Calculated properties

compound, space group, system, functional, remark, result
gaseous Mg(EtCp)(NH2), -, name: amido(ethylcyclopentadienyl)magnesium, B2GP-PLYP-D3(BJ)//ωB97X-D3(BJ), not checked against measurements, ionization energy without geometry relaxation 8.18 eV; adiabatic ionization energy (AIE) 7.97 eV
α-In2Se3-structured bilayer In2S3 with cation coordination 4-6-6-4 and site sequence AbBcA BaCcB from bottom to top, -, "εxx = εyy = +2%, atomic planes listed from the bottom, A/B/C for anions and a/b/c for cations", optB86b-vdW, not checked against measurements, VBM relative to the vacuum level above -5.566 eV; conduction-band minimum (CBM) measured from the upper-surface vacuum level -4.859 eV
supported Sn4 cluster on low-cristobalite SiO2(101) covered with OSiMe3 at 2.4 groups/nm² and OH at 2.4 groups/nm², -, unreacted with the surface, HSE06+D3(BJ)//r²SCAN+rVV10, the same calculation in r2SCAN+rVV10 missed its lab check; may include a change of the surface itself, energy of the heaped or upright form relative to the flat-lying form -0.20 eV
Au, Fm-3m, "La migration by the vacancy mechanism, on Au's site, paired with a vacancy of Au", PBEsol on r²SCAN geometries, not checked against measurements, "migration barrier in all three dimensions 0.49 eV; maximum saddle-point energy of the dopant-moving jumps, with the lowest dopant–vacancy pair as zero 0.18 eV; solute–vacancy binding enthalpy at 0 K (positive when the pair is bound) 0.39 eV"
amorphous In2O3, -, "O atom (bonded to 4 In; 2.26 Å from the defect) at interstitial H (charge -1; as a hydroxyl; nearest metals In at 2.6 Å, In at 2.7 Å, In at 2.7 Å, In at 2.9 Å and In at 2.9 Å)", r2SCAN, "such values missed their lab check; a learned potential made the glass; metals trap two of the electrons, and in HSE06 such forms are almost never as stable as charge +1; includes a lasting rearrangement of the glass; the sign means little, as η is near 1", ¹⁷O C_Q -1.82 MHz; EFG asymmetry parameter η 0.90
"NH2 adsorbed on hydroxylated rutile SnO2(110), with 4.7 terminal OH and 4.7 bridging OH per nm²", -, "not dissociated, surface concentration 0.78E14 cm-2", RPBE-D3//r²SCAN+rVV10, "not checked against measurements; depends on the slab's thickness; at best metastable, as a reacted form is lower in r2SCAN+rVV10", adsorption energy (negative if bound) -0.40 eV
interstitial H near the interface of amorphous Al2O3 on ZnO(11-20), -, "1.9 Å from interface 1 in a-Al2O3, bonded to 1 O for q = +1 and to 1 Al for q = -1", HSE06, one site in one model; shallow levels aren't counted, equilibrium defect charge state across the full band gap of ZnO 1 e
an intermediate of the gas-phase ligand exchange Ni(Me-amd)2 + BH3 → NiH(Me-amd) + BH2N(C(CH3)(NCH3))(CH3), -, "singlet, with both the old and the new bonds; Me-amd: N,N'-dimethylacetamidinate", ωB97X-D3(BJ), spin-contaminated, Ni–N distance (bond broken in the reaction) 1.90 Å; Ni-N Mayer bond order (bond broken by the reaction) 0.60; B–H distance (bond broken in the reaction) 1.30 Å; B-H Mayer bond order (bond broken by the reaction) 0.59; d(Ni–H) for the bond formed by the reaction 1.63 Å; Ni–H Mayer BO (bond made in the reaction) 0.43
"Ge(100)(2×1) with 0.5 ML OH and 0.5 ML H paired on each dimer, with OH confined to one side of the row", -, "Si atom (in Cl3Si; bonded to 3 Cl, and to O of the surface) of reacted SiHCl3 (split into Cl3HOSi (with OH from the slab, with no bond to the surface) and H (on Ge)), surface coverage 0.78 nm⁻²", HSE06 ΔSCF on r²SCAN+rVV10 geometries, not checked against measurements; other products may be lower, Si 2p3/2 XPS chemical shift with respect to Si bound to H and 3 Cl in gas-phase SiHCl3 -1.20 eV
alpha-quartz germania, "P3_121, No. 152", "Ge-site Y neighboring an O-site vacancy, charge 0, spin 1/2, about C1 symmetry, nucleus: Y with 6 O at 2.07 to 3.01 Å, part of the defect, 3.47 Å from the atom with the most spin", PBEsol on HSE06 geometries, this charge is never the stable one, ∫(ρ↑ − ρ↓) dV over the atom's Voronoi cell 0.004 electrons
GaF3(01-12) surface at its five-coordinated site, -, "ligand transfer F* + SiCl4 → Cl* + SiFCl3, which hands Cl to a top Ga atom (originally bonded to 5 F), periodic surface cell, 2.01 nm² in area", r²SCAN+rVV10, not checked against measurements, energy of the lowest-energy bound state located relative to the separated reactants -1.77 eV; reaction energy from the strongest-bound state located to the separated products 1.01 eV
trinickel aluminide (Ni3Al), "Pm-3m, No. 221", "sulfur trapped by the aluminum vacancy, S neighboring 12 Ni, incl. Al vacancy formation, μ_S from S2(g), μ_Al from pure Al", RPBE on rescaled r²SCAN geometries, "not checked against measurements; run without spin, though r2SCAN would give the crystal moments", heat of solution without zero-point correction 1.68 eV; ΔE_sol (with r2SCAN ZPE correction) 1.69 eV
a free-standing (101) film of 6 cation layers cut from tetragonal (P42/nmc) ZrO2, -, "indexed on a 3.6 × 3.6 × 5.2 Å cell, with 2 H2O taken up on each face, doped with 2 N for O and 1 O vacancy per 45 Å² cell, dopants in the outermost cation layer", LDA on r²SCAN+rVV10 geometries, not checked against measurements, "energy of solution of nitrogen from NH3, releasing H2O 1.244 eV per N"
tetragonal P42/nmc ZrO2 co-doped with La on 6.25% of cation sites and Cl on 3.12% of anion sites, -, "cell and ions relaxed to zero stress, single Zr30La2O62Cl2 SQS cell", LDA, "not checked against measurements; the tetragonal cell is distorted, and is tetragonal only on average", shortest pseudocubic lattice parameter 5.107 Å; intermediate pseudocubic lattice parameter 5.151 Å; longest cell edge in the pseudocubic setting 5.191 Å
CH3NH2* → CH3NH* + H* on Al/Ru-terminated RuAl(110), -, -, RPBE//rev-vdW-DF2, -, "activation barrier relative to the adsorbed reactant 1.32 eV; transition-state level on the energy profile, with the gas-phase reactant as zero 0.69 eV"
4H-SiC, P63mc, "Al on Si's site next to F on C's site, 4H polytype, charge +1, spin 1/2, on the hexagonal site of Si and the quasi-cubic site of C, about Cs symmetry, nucleus: Si with 4 C at 1.87 to 1.91 Å, 2.89 Å from the atom with the most spin, mean of 2 alike", r²SCAN on HSE06 geometries, this charge is never the stable one, ∫(ρ↑ − ρ↓) dV over the atom's Voronoi cell 0.015 electrons
otherwise clean (110)-oriented GaAs surface, -, "reaction Ga(C2H5)2* → GaC2H5* + H* + C2H4(g) (β-hydride elimination; the group's β H atom goes to a surface Ga atom that is three or more bonds from its site) at two bonded surface atoms (Ga-H and As-Ga(C2H5)2), slab model with a 1.35 nm² lateral cell", HSE06-D3(BJ)//r²SCAN+rVV10, not checked against measurements, "reaction barrier 1.46 eV; Eb,rev referenced to the adsorbed products 0.54 eV; effective energy barrier including the desorption step (largest climb from any state to any later state) 1.57 eV"
LiF(100), -, "reaction Li* + F* + iPrOH(g) → Li vacancy + Li(OiPr)(g) + HF(g) at a top Li atom (originally bonded to 5 F), 1.18 nm² cell", rev-vdW-DF2//r²SCAN+rVV10, r2SCAN+rVV10 missed its lab check on which materials etch, net reaction energy per atom removed 4.48 eV
gaseous Ru(acac)2(CO)2, -, name: bis(acetylacetonato)dicarbonylruthenium, binary-encounter-Bethe (BEB) theory on G0W0 levels//ωB97X-D3(BJ), not checked against measurements, peak value of the total electron ionisation cross-section Q_ion 44.6 Å²; incident electron energy at maximum ionization cross section 80 eV
sapphire (aluminum oxide), -, "Al-site Si neighboring a H interstitial defect, net magnetization 1 μB (q = +1), 0 μB (q = 0), metastable geometry for q = 0", HISS, one charge is never the lowest (negative U); such values missed their lab check, "lattice relaxation energy in charge state +1, starting from the relaxed structure of charge state 0 2.70 eV; Huang–Rhys factor on the q = +1 potential energy surface, starting from the q = 0 structure 47; effective vibrational energy ħΩ of the charge +1 state along the +1/0 configuration coordinate 54 meV; lattice relaxation energy in charge state 0, starting from the relaxed structure of charge state +1 2.61 eV; Huang–Rhys factor on the q = 0 potential energy surface, starting from the q = +1 structure 44; effective vibrational energy ħΩ of the charge 0 state along the +1/0 configuration coordinate 54 meV"
amorphous In-Zn-O with In:Zn = 1:5, -, "O atom (neighbours Zn at 1.87 Å (which has 3 O), Zn at 1.95 Å (3 O), Zn at 1.98 Å (4 O); 3.16 Å from the defect) at an O vacancy with one H 2.0 Å away (charge 0; as H on metal; the missing O was bonded to 4 Zn; the metals nearest to the vacant site are Zn at 1.9 Å, Zn at 1.9 Å, Zn at 2.3 Å, Zn at 2.4 Å and Zn at 3.4 Å)", HSE06 on r²SCAN geometries, a learned potential made the glass; it may ionize in a larger cell; this form is never the stable one in HSE06, integrated s spin density within the atom's PAW sphere 0.008 electrons; p-electron spin moment of the atom within its PAW sphere 0.056 electrons
aqueous-phase scission of the silicon–oxygen bond in Si(OH)3-OSi(OH)3 (a molecular model for SiO2) by H3PO4, -, "4 additional explicit water molecules, 1 M etchant, associative mechanism", r²SCAN-D4/SMD//B3LYP-D4, this method missed its lab check; the change with temperature is unreliable, log10 of the Eyring rate constant per bond (s⁻¹) at 80 °C and 1 M etchant 2.5; log10 of the Eyring rate constant per bond (s⁻¹) at 160 °C and 1 M etchant 2.1
atomic P on the N-terminated ε-TaN(10-11) surface, -, "1.2 phosphorus atoms per square nanometre, energetically most favourable site", rev-vdW-DF2, -, "wavenumber ν̃ of the lowest of three localised phosphorus vibrations in a static lattice 164 cm⁻¹; P vibrational frequency (second highest of three modes, frozen lattice) 212 cm⁻¹; largest of the three phosphorus vibration frequencies in the rigid-lattice approximation 327 cm⁻¹"
N on O's site near the interface of Al2O3 on GaN(0001), -, "1.1 Å into the amorphous Al2O3 from interface 1, the Ga face, (0001), of GaN against Al2O3, at a site bonded to 2 Al + 1 Ga", HSE06, one site in one model; this method missed its lab check, isotropic 14N hyperfine parameter at the most spin-polarized atom in charge state +4 20.1 MHz
baddeleyite-type hafnia, -, "Hf-site Ba neighboring Hf-site Ta, most stable geometry for each charge state", r2SCAN, not checked against measurements, "(2−/1−) level relative to the valence band maximum 4.23 eV; dε(-1/-2)/dP, referenced to the VBM 9 meV/GPa; pressure derivative of the (-1/-2) level depth below the conduction-band minimum -3 meV/GPa"
anatase TiO2 with 1 Al for Ti and 1 V for Ti in 16 formula units, -, "lowest arrangement found, stress-free, space group Pm, the ideal anatase cell's axes a ≤ b", PBEsol, not checked against measurements, a-axis lattice constant 3.756 Å; lattice constant b 3.761 Å; c lattice parameter 9.510 Å; V per formula unit 33.58 Å3; max. cell-angle deviation from 90° 0.2 degrees
the aqueous oxidation of the Si-H bond of SiH2(NH2)-H (a cluster model of hydrogen-rich nitride or polysilazane) by HO2⁻, -, "3 further explicit waters, etchant at 1 mol/L, multistep oxidation", r²SCAN-D4/SMD//B3LYP-D4, "this method missed its lab check; no saddle was found, so a constrained structure stands in for it", "Gibbs energy of activation Δ‡G for TS1 measured from the isolated reactants (formation of the Si-O bond, 25 °C) 25.6 kJ mol⁻¹"
"GaN in the flat-layer P6_3/mmc-type hexagonal structure (planarity imposed), with Be on 8.33% and Ti on 8.33% of cation sites", -, "cell and ions relaxed to zero stress, single Ga40Be4Ti4N48 SQS cell", HSE06 on r²SCAN+rVV10 geometries, this method missed its lab check, computed energy band gap (counting any defect levels) 2.79 eV
monoclinic (P21/c) HfO2 with La on 6.25% of the cation sites and Ta on 6.25% of the cation sites, -, "clamped to the polar phase's (001) plane at 0% biaxial strain, in its own lowest orientation, one quasi-random Hf28La2Ta2O64 cell", r²SCAN+rVV10, -, mean bond length at Hf sites 2.127 Å
conversion of adsorbed HCOOH to adsorbed COOH plus adsorbed hydrogen on Ru(10-15) covered beforehand by 2.2 TMM per nm², -, "1.35 nm² cell, tmm: trimethylenemethane", rev-vdW-DF2, "this method missed its lab check on clean surfaces' barriers; the layer rearranges into a lower form than its reference; an adsorbed state may be short-lived; the layer has a lower arrangement that the search missed; the barrier may be too high, as the path starts above the reactants' lowest state; counts from the reactant's rearranged layer; the top may be too high, as its layer is in a higher form than the reactant's; the search may have missed a lower arrangement of the layer", activation barrier relative to the adsorbed reactant 0.57 eV
Zn diffusion along the coincidence interface of Ru(0001) with Si-terminated 3C-SiC(111), -, "4:3 surface unit cells, twist angle 30°, in-plane strain in SiC of 1.4% and 1.4%", RPBE, the same calculation in r2SCAN missed its lab check; an idealized interface, energy of the segregated solute minus that at its most stable site in bulk Ru -0.71 eV
Ti-doped polar orthorhombic HfO2 (Pca2₁) with Ti on 6.25% of cation sites, -, "ε = -2% (biaxial), (111) film, Hf30Ti2O64 SQS supercell, uniform P reversal, oxygen moving across the cation planes via a Pbcm structure", r2SCAN, not checked against measurements, polarization switching barrier 147.1 meV per formula unit; E_reversed − E_initial (dopants fixed in place) -3.8 meV per formula unit; spontaneous polarization Ps (half the switched charge along c) 68.1 μC/cm²